According to transition-state theory on HSE06-D3(BJ)//r2SCAN+rVV10, the reaction MoCp2H2 → MoH(C5H5)2* + H* (MoCp2H2 = bis(cyclopentadienyl)dihydridomolybdenum) on amorphous HfO2 with 6.7 OH per nm² (1.19 nm² cell, gas at 10 Pa) (remark: r2SCAN+rVV10 missed its lab check on sticking probabilities; from a constrained structure, not a true saddle; one patch of a glass that a learned potential made; the product can fall back, so it assumes a further step that takes 1 s; with estimated vibrations) has a lg(r_net / s⁻¹) per site, competing pathways excluded, T = 150 °C of -20.6, a lg(r_net / s⁻¹) per site, competing pathways excluded, T = 250 °C of -16.8, a lg(r_net / s⁻¹) per site, competing pathways excluded, T = 350 °C of -15.4 and a lg(r_net / s⁻¹) per site, competing pathways excluded, T = 450 °C of -15.2.
According to transition-state theory on r2SCAN+rVV10, the reaction [C11H19O2]* + Ru(tmm)(CO)3 → [C11H19O2]Ru(tmm)(CO)2* + CO (Ru(tmm)(CO)3 = tricarbonyl(trimethylenemethane)ruthenium) at a full inhibitor layer of 2,2,6,6-tetramethyl-3,5-heptanedione (enol) (bound by Hthd → C11H19O2* + ½ H2; 1.7 per nm²), less one molecule per cell, on clean (100)-oriented TiN surface (surface cell area 1.78 nm², p = 10 Pa) (remark: not checked against measurements; a lower path may exist; a structure isn't fully relaxed; from a constrained structure, not a true saddle; its electronic state is in doubt; the final products' energy is unknown; with estimated vibrations) has a lg(r_net / s⁻¹) per site, competing pathways excluded, T = 150 °C of -34.3, a lg(r_net / s⁻¹) per site, competing pathways excluded, T = 250 °C of -26.3 and a lg(r_net / s⁻¹) per site, competing pathways excluded, T = 350 °C of -22.4.
According to transition-state theory on rev-vdW-DF2//r2SCAN+rVV10, the reaction [C6H5O3P]H* + MoO2Cl2 → [C6H5O3P]MoO2Cl* + HCl at a full inhibitor layer of phenylphosphonic acid (bound by PhPO3H2 + OH* → PC6H6O3* + H2O; 3.4 per nm²) on a-SiO2 slab with 4.1 surface OH per nm² (surface cell area 1.45 nm², p = 10 Pa) (remark: not checked against measurements; one patch of a glass that a learned potential made; the slab has a lower form; with estimated vibrations) has a lg(r_net / s⁻¹) per site, competing pathways excluded, T = 250 °C of -3.7, a lg(r_net / s⁻¹) per site, competing pathways excluded, T = 400 °C of -3.0 and a lg(r_net / s⁻¹) per site, competing pathways excluded, T = 550 °C of -2.6.
At the transition-state theory on rev-vdW-DF2//r2SCAN+rVV10 level, the reaction [C2H3O2]* + MoO2(acac)2 → acac* + [C2H3O2]MoO2(acac)* (MoO2(acac)2 = bis(acetylacetonato)dioxomolybdenum) at a full inhibitor layer of acetic acid (bound by AcOH + OH* → C2H3O2* + H2O; 5.4 per nm²) on amorphous Al2O3 with 7.2 OH per nm² (1.11 nm² cell, gas at 10 Pa) (remark: not checked against measurements; a higher saddle may lie on the way; crowded by its periodic images; from a constrained structure, not a true saddle; one patch of a glass that a learned potential made; the product can fall back, so it assumes a further step that takes 1 s; the reference layer relaxed to a lower form; the slab has a lower form; with estimated vibrations) shows a lg(r_net / s⁻¹) per site, competing pathways excluded, T = 150 °C of -30.9, a lg(r_net / s⁻¹) per site, competing pathways excluded, T = 250 °C of -25.8 and a lg(r_net / s⁻¹) per site, competing pathways excluded, T = 350 °C of -23.0.
According to transition-state theory on r2SCAN+rVV10, the reaction [C4H9S]* + Ru(EtCp)2 → EtCp* + [C4H9S]Ru(EtCp) (Ru(EtCp)2 = bis(ethylcyclopentadienyl)ruthenium) at a full inhibitor layer of butanethiol (bound by BuSH → C4H9S* + ½ H2; 5.0 per nm²) on Mo(110), with half a layer of O in threefold hollows (2×1) (1.82 nm² cell, gas at 10 Pa) (remark: not checked against measurements; a product has no bond to the surface, and might desorb; no saddle was found; the products lie above the transition state; with estimated vibrations) has a lg(r_net / s⁻¹) per site, competing pathways excluded, T = 150 °C of -37.8, a lg(r_net / s⁻¹) per site, competing pathways excluded, T = 250 °C of -29.7 and a lg(r_net / s⁻¹) per site, competing pathways excluded, T = 350 °C of -24.3.
At the transition-state theory on r2SCAN+rVV10 level, the reaction Co(CO)3(NO) → Co(CO)3* + NO* at a full inhibitor layer of butanethiol (bound by BuSH → C4H9S* + ½ H2; 6.1 per nm²) on bare copper(111) (surface cell area 1.48 nm², p = 10 Pa) (remark: not checked against measurements; from a constrained structure, not a true saddle; the final products' energy is unknown; the inhibitors move aside, over an unknown barrier; with estimated vibrations) shows a lg(r_net / s⁻¹) per site, competing pathways excluded, T = 150 °C of -33.7, a lg(r_net / s⁻¹) per site, competing pathways excluded, T = 250 °C of -27.4 and a lg(r_net / s⁻¹) per site, competing pathways excluded, T = 350 °C of -23.1.
At the transition-state theory on optB88-vdW//r2SCAN+rVV10 level, the reaction CoCp2 → C10H9Co* + H* (by C-H scission; CoCp2 = bis(cyclopentadienyl)cobalt) at a full inhibitor layer of butanethiol (bound by BuSH → C4H9S* + ½ H2; 5.7 per nm²) on bare ruthenium(0001) (surface cell area 1.57 nm², p = 10 Pa) (remark: not checked against measurements; a structure isn't fully relaxed; from a constrained structure, not a true saddle; the final products' energy is unknown; the inhibitors move aside, over an unknown barrier; with estimated vibrations) shows a lg(r_net / s⁻¹) per site, competing pathways excluded, T = 150 °C of -53.7, a lg(r_net / s⁻¹) per site, competing pathways excluded, T = 250 °C of -43.6 and a lg(r_net / s⁻¹) per site, competing pathways excluded, T = 350 °C of -36.7.
At the transition-state theory on optB88-vdW//r2SCAN+rVV10 level, the reaction MoOF4 → MoF4* + O* at a full inhibitor layer of butanethiol (bound by BuSH → C4H9S* + ½ H2; 6.1 per nm²) on bare tungsten(110) (surface cell area 1.48 nm², p = 10 Pa) (remark: not checked against measurements; from a constrained structure, not a true saddle; the adsorbed precursor is ionized, so this holds only at about one per cell; the inhibitors move aside, over an unknown barrier; the top may be a constrained point on the way into the layer; with estimated vibrations) shows a lg(r_net / s⁻¹) per site, competing pathways excluded, T = 250 °C of -8.1, a lg(r_net / s⁻¹) per site, competing pathways excluded, T = 400 °C of -6.3 and a lg(r_net / s⁻¹) per site, competing pathways excluded, T = 550 °C of -5.2.
According to transition-state theory on optB88-vdW//r2SCAN+rVV10, the reaction Si2H6 → SiH2(SiH3)* + H* on Ge(100)-(2×1), with one H on each dimer atom (1.28 nm² cell, gas at 10 Pa) (remark: r2SCAN+rVV10 missed its lab check on sticking probabilities; with estimated vibrations) has a lg(r_net / s⁻¹) per site, competing pathways excluded, T = 150 °C of -13.3, a lg(r_net / s⁻¹) per site, competing pathways excluded, T = 250 °C of -10.5, a lg(r_net / s⁻¹) per site, competing pathways excluded, T = 350 °C of -8.9 and a lg(r_net / s⁻¹) per site, competing pathways excluded, T = 450 °C of -9.1.
According to transition-state theory on optB88-vdW//r2SCAN+rVV10, the reaction MoO2Br* + H2 → MoHOBr(OH)* on amorphous WO3 with 4.1 OH per nm² (a model of tungsten's native oxide), carrying the product of O-H* + MoO2Br2 → O-MoO2Br* + HBr (1.46 nm² cell, gas at 10 Pa) (remark: not checked against measurements; one patch of a glass that a learned potential made; the product can fall back, so it assumes a further step that takes 1 s; with estimated vibrations) has a lg(r_net / s⁻¹) per site, competing pathways excluded, T = 150 °C of -16.1, a lg(r_net / s⁻¹) per site, competing pathways excluded, T = 250 °C of -15.2, a lg(r_net / s⁻¹) per site, competing pathways excluded, T = 350 °C of -14.7 and a lg(r_net / s⁻¹) per site, competing pathways excluded, T = 450 °C of -14.3.